First-principles data

Task: estimate the r²SCAN+rVV10 result for defect chalcopyrite Ga$_2$Se$_4$Zn in I$\bar{4}$.
Answer: formation energy from the elements -0.76 eV/atom

Q: What does r²SCAN+rVV10 give for BF$_3$H$_3$N in R3m?
A: The formation energy from the elements is -1.85 eV/atom.
Measurements on BF3H3N (Pbca) find a formation enthalpy of -1353.9 kJ/mol, or -1.754 eV/atom (single crystal, 298 K).